thermal ALD of rhodium films on the (111) surface of rhodium from successive pulses of [Rh(η5-C5H4Et)(CO)2], HI and H2 (doses: 10 Pa for 2 s then 100 Pa for 10 s then 100 Pa for 10 s, with 5 s purges) was studied in a mean-field microkinetic model on optB88-vdW//rev-vdW-DF2 (worse than guessing on published processes) (remark: this model missed its lab check; the model has no sink for the precursor's carbon, so any that stays limits growth; no sign that the precursor is stable; the window has gaps), where its upper bound of the ALD temperature window, 50–400 °C scan equals 400 °C.
Within a mean-field microkinetic model on rev-vdW-DF2 (worse than guessing on published processes), thermal ALD of Ir on Ir(111) from Ir(acac)(CO)2, then O2 (doses: 10 Pa for 2 s then 100 Pa for 10 s, with 5 s purges, acac: acetylacetonate) (remark: this model missed its lab check; the model has no sink for the precursor's carbon, so any that stays limits growth; no sign that the precursor is stable; rests on which adsorbates are assumed to crowd each other; the precursor may go on decomposing, so the real window may end far lower; the film may be impure; near this end, the outcome rests on a by-product's vapour pressure, which is very unsure) is found to have an upper bound of the ALD temperature window, 50–400 °C scan of 300 °C.